Calculated properties

| compound | space group | theory | result |
|---|---|---|---|
| Mg5ZnTi4V2N12 | C2/m | DFT (r2SCAN) | density 4.61 g/cm³; energy above competing phases 51 meV/atom; cohesive energy 5.31 eV/atom |
| V3As2Se3 | #2 | r2SCAN+rVV10 | density 6.08 g/cm³; energy above competing phases 77 meV/atom; cohesive energy 4.38 eV/atom; states at Fermi level 0.21 per eV per atom |